Calculated properties

formula & symmetry & case & functional & remark & result \\
\hline
MeSH adsorbed on bare NiSi(010), in the setting Pnma, whose b is the shortest axis & - & coverage 0.89 per nm², reacted: split into CH3S (on Si) and H (on Si), 1 S-H bond opened & r2SCAN+rVV10 & not checked against measurements; the thin slab distorts; the surface is metastable, as it has a lower form; other products may be lower & reactive adsorption energy from the gas (negative if exothermic) -2.26 eV \\
a-SiO2 & - & reaction Si-O + HBr → Si-Br + H-O of one molecule with one Si-O bond, one site chosen for a low-lying TS, d(Si–O) = 1.63 Å, ∠Si–O–Si = 122°, 4 O on the attacked Si, 2 Si on the leaving O & r2SCAN+rVV10 & a learned potential made the glass & zero-point correction to the energy of the molecule beside the bond before it reacts (relative to the free gas and the empty glass) 0.02 eV; zero-point correction to the reaction energy (from the free gas and the empty glass) 0.12 eV \\
Mo & Im-3m, No. 229 & pair of substitutional aluminum atoms on the Mo sublattice, supercell of 108 sites, pair distance 5.23 Å, ideal sites 5.23 Å apart, 2 shared host neighbours & RPBE on rescaled r2SCAN geometries & the same calculation in r2SCAN missed its lab check on indium's pairs in Cu and Ag; may not be converged with the k-mesh & binding energy (positive if they attract) 0.023 eV \\
amorphous indium gallium zinc oxide with an atomic ratio of In:Ga:Zn = 10:1:1 & - & In atom (with a share of the trapped electrons; neighbours O at 2.14, 2.18, 2.39 and 2.49 Å; nearest metal In at 3.20 Å; 1.79 Å from the defect) at an O vacancy (charge 0; the missing O was bonded to 3 In; nearest metals In at 1.8 Å, In at 1.8 Å, In at 3.0 Å, In at 3.2 Å and In at 3.5 Å) & HSE06 ΔSCF on r2SCAN geometries & not checked against measurements; a learned potential made the glass & core-level In 3d binding-energy shift (relative to its element's mean in the defect-free film) -0.44 eV \\
freestanding (112)-oriented tetragonal HfO2 (P42/nmc) thin film with a thickness of 10 cation layers & - & indices defined for lattice constants 3.6, 3.6, 5.2 Å, nothing adsorbed & r2SCAN+rVV10 & not checked against measurements; the film left that phase as it relaxed, and what it became depends on the search & excess stress per face along the cell's 5.04 Å edge (positive if tensile) -2.85 N/m; excess stress per face perpendicular to the cell's 5.04 Å edge (positive if tensile) -0.59 N/m; magnitude of the shear excess stress per face along the cell's 5.04 Å edge 0.03 N/m \\
clean C54-TiSi2(001) slab & - & surface Ti atom (bonded to 8 Si, and to C of the adsorbate; level with the adsorbate-free surface's top heavy atom) beside intact adsorbed W(CO)6, adsorbed at an areal density of 0.64/nm² & RPBE ΔSCF on r2SCAN+rVV10 geometries & its lab check passed, but had no case like this; the thin slab distorts; the surface is metastable, as it has a lower form; its calibration, in a metal, may not carry over; at best metastable, as a reacted form is lower & core-level Ti 2p3/2 binding energy (from the Fermi level, calibrated to one measured line) 453.87 eV \\
porous OSG (SiCOH) with CH3/Si = 2/3 (Si27C18O45H54 cell) & - & one CO2 molecule, at the migration bottleneck of one glass model, centred 2.68 Å from the nearest atom before gas insertion, tightest contact 2.72 Å from guest C to host H & PBE0-D3(BJ) on r2SCAN+rVV10 geometries & not checked against measurements; the glass is a bond-switching model; a lower path may be missing & barrier to permeation (highest point of the easiest path through the glass, relative to the free gas) -0.21 eV; barrier to diffusion (highest point of the easiest path through the glass, relative to the lowest site) 0.21 eV \\
amorphous In-Ga-Zn oxide (In:Ga:Zn = 3:1:1) & - & O atom (bonded to 3 In and 1 Ga; 2.35 Å from the defect) at an O vacancy (charge +2; the missing O was bonded to 2 In, 1 Ga and 1 Zn; nearest metals Zn at 2.1 Å, In at 2.4 Å, Ga at 2.5 Å, In at 2.7 Å and Zn at 3.3 Å) & DFT (r2SCAN) & not checked against measurements; a learned potential made the glass; includes a lasting rearrangement of the glass; without the cell's charged background, about 0.2 eV higher per unit of positive charge; with the core hole its sign may differ & initial-state O 1s binding-energy shift (relative to its element's mean in the defect-free film) 0.52 eV; initial-state O 1s binding-energy shift (relative to the same atom without the defect) 0.36 eV \\
a-InGaZnO4 obtained at a quenching rate of 270 K ps⁻¹ & - & In atom (bonded to 4 O; 3.07 Å from the defect) at interstitial H (charge -1; as H on metal; nearest metals Zn at 1.7 Å, In at 1.9 Å, Ga at 2.9 Å, In at 3.1 Å and Ga at 3.5 Å) & HSE06 on r2SCAN geometries & such values missed their lab check, which had only other elements; a learned potential made the glass; usually not the lowest form at this charge; includes a lasting rearrangement of the glass; the sign means little, as η is near 1 & quadrupole coupling C_Q of ¹¹⁵In -242 MHz \\
otherwise Cl-covered Si(001)-2×1 & - & reaction C2H4(g) → C2H4* (addition to dangling bonds; one C atom bonds to each site) at the two atoms of one dimer (bare Ge and bare Ge), 2.36 nm² cell & r2SCAN+rVV10 & this method missed its lab check on barriers & activation barrier (from the adsorbed state) 0.27 eV; transition-state energy (relative to the separated reactants) -0.73 eV; reverse barrier 1.04 eV \\
a-Si3N4 with 4.3 NH2/nm² and 4.3 NH/nm² & - & reaction Ru(tmm)(CO)3 → Ru(tmm)(CO)2* + CO (Ru(tmm)(CO)3 = tricarbonyl(trimethylenemethane)ruthenium) at a full inhibitor layer of dichlorodimethylsilane (bound by SiMe2Cl2 + H* → SiC2H6Cl* + HCl; 2.6 per nm²), less one molecule per cell,, supercell area 1.16 nm², p_gas = 10 Pa & transition-state theory on optB88-vdW//r2SCAN+rVV10 & not checked against measurements; an unconfirmed saddle; its edge-sharing tetrahedra may be unusually reactive; one patch of a glass that a learned potential made; the slab has a lower form; with estimated vibrations & log10 of the net rate per site in s⁻¹, ignoring competing reactions (150 °C) -13.0; log10 of the net rate per site in s⁻¹, ignoring competing reactions (250 °C) -10.5; log10 of the net rate per site in s⁻¹, ignoring competing reactions (350 °C) -8.8 \\
the reaction NiCp(NO)(g) + 2/3 Si3H8(g) → NiSi2(s) + CpH(g) + 13/6 H2(g) + NO(g) & - & - & RPBE//rev-vdW-DF2 & this method missed its lab check, putting depositions too far uphill & electronic reaction energy -0.09 eV; reaction free energy with each gas at 1 bar (200 °C) -1.50 eV; reaction free energy with each gas at 1 bar (300 °C) -1.78 eV; reaction free energy with each gas at 1 bar (400 °C) -2.05 eV \\
gaseous W(N2) & - & name: (dinitrogen)tungsten & ωB97M-V//ωB97X-D3(BJ) & a ground state's spin is unsure & W 6s share of the orbital emptied by vertical ionization 88 %; W 5d share of the orbital emptied by vertical ionization 6 %; share of the orbital emptied by vertical ionization that lies outside the free atoms' occupied shells 5 %; root-mean-square radius of the orbital emptied by vertical ionization 1.9 Å \\
Al⁻ formation from gaseous Al(CF3) by electron attachment with loss of neutral CF3 & - & - & PBE0-D3(BJ)//ωB97X-D3(BJ) & not checked against measurements & thermochemical threshold energy at 0 K 2.35 eV \\
La4C2Br5 & Immm, No. 71 & structure optimized with r2SCAN, axes chosen so that c > b > a & r2SCAN + Boltzmann transport with a constant mean free path & not checked against measurements; without dispersion, so weakly bound layers or chains may lie too far apart & transverse orbital magnetoresistance Δρ/ρ (averaged over three axes, with field times mean free path at 100 T nm) 0.83 %; transverse orbital magnetoresistance Δρ/ρ (averaged over three axes, with field times mean free path at 1000 T nm) 52 %; longitudinal orbital magnetoresistance Δρ/ρ (averaged over three axes, with field times mean free path at 100 T nm) 0.35 %; longitudinal orbital magnetoresistance Δρ/ρ (averaged over three axes, with field times mean free path at 1000 T nm) 8.9 % \\
gas-phase reaction ScCl2(SH) → ScCl2 + SH & - & - & a collision-limit estimate on CCSD(T)//PBE0-D3(BJ) & not checked against measurements & log10 of an upper bound on the high-pressure rate constant in s⁻¹ (200 °C) -25.2; log10 of an upper bound on the high-pressure rate constant in s⁻¹ (300 °C) -17.8; log10 of an upper bound on the high-pressure rate constant in s⁻¹ (400 °C) -12.6 \\
gas-phase dissociative ionization e⁻ + nBuSH → CH3CH2CH2CHSH⁺ + H + 2 e⁻ & - & parent molecule: 1-butanethiol & B2GP-PLYP-D3(BJ)//ωB97X-D3(BJ) & not checked against measurements & thermochemical threshold energy at 0 K 10.54 eV \\
gas-phase reaction TiCpCl3 → TiCpCl2 + Cl & - & - & PBE0-D3(BJ) & - & Ti-Cl distance to the leaving ligand in the reactant 2.213 Å; total Wiberg-Mayer bond order to the leaving ligand 0.97; relaxed force constant of the bond that breaks 217 N/m; Bader charge on the leaving ligand in the reactant -0.57 e; electronic dissociation energy to unrelaxed fragments 394 kJ/mol \\
diamond cubic Si & Fd-3m & As on Si's site next to C on Si's site, net spin 1 μB at charge 0 and 0 μB at charge -1 & DD-r2SCAN & the pair isn't bound at some charges; such values missed their lab check & relaxation energy (charge 0, from the geometry of charge -1) 0.14 eV; Huang Rhys factor (charge 0, from the geometry of charge -1) 4.3; effective phonon energy (charge 0, along the 0/-1 configuration coordinate) 31 meV; relaxation energy (charge -1, from the geometry of charge 0) 0.13 eV; Huang Rhys factor (charge -1, from the geometry of charge 0) 4.1; effective phonon energy (charge -1, along the 0/-1 configuration coordinate) 32 meV \\
one Ni atom on free-standing pristine monolayer 1T-PtSe2 & - & - & rev-vdW-DF2 on r2SCAN+rVV10 geometries & not checked against measurements; may not be converged & barrier to pass through the sheet from where it lands 1.28 eV \\
adsorbed CH2NH on Ni(111) & - & - & optB88-vdW//rev-vdW-DF2 & the same calculation in rev-vdW-DF2 missed its lab check & adsorption energy (negative if bound) -1.24 eV; formation energy (against CH4(g), NH3(g) and H2(g)) 1.11 eV \\
amorphous oxide of In and Zn in the atomic ratio 1:3 & - & O atom (bonded to 1 In and 3 Zn; 3.72 Å from the defect) at interstitial H (charge -1; as H on metal; nearest metals Zn at 1.7 Å, In at 1.9 Å, Zn at 2.6 Å, Zn at 2.8 Å and Zn at 3.2 Å) & HSE06 on r2SCAN geometries & such values missed their lab check; a learned potential made the glass; usually not the lowest form at this charge & quadrupole coupling C_Q of ¹⁷O -2.62 MHz \\
amorphous indium gallium zinc oxide with an atomic ratio of In:Ga:Zn = 2:1:1 & - & Ga atom (bonded to 4 O; 3.15 Å from the defect) at an O vacancy (charge 0; the missing O was bonded to 1 In, 1 Ga and 1 Zn; nearest metals Ga at 1.5 Å, In at 1.7 Å, Zn at 2.0 Å, Ga at 3.1 Å and Zn at 3.5 Å) & LAK on r2SCAN geometries & such values missed their lab check; a learned potential made the glass & quadrupole coupling C_Q of ⁷¹Ga -16.2 MHz \\
reaction Nb(Cp)* → Nb* + (Cp)* on Si-terminated NbSi2(10-12) & - & - & RPBE//rev-vdW-DF2 & this method puts whole depositions too far uphill; the surface itself rearranges & reaction energy (each species adsorbed separately) 2.32 eV \\